Calculated properties

Crystal & Space group & Functional & Result \\
\hline
LiCuNi3O8 & R-3m & r²SCAN+U & density 4.69 g/cm³; energy above competing phases 80 meV/atom \\
Au2ZrTiO5 & R-3m & r²SCAN+U & volume 15 Å³ per atom \\